BaIr₂P₂ [I4/mmm] by DFT-PBEsol → density of states within about 0.4 eV of the Fermi level 0.462 states/eV per atom
TlAlPAs(112̄0) surface [P3m1], 4.1 Å film by DFT-PBEsol → ionization potential 5.64 eV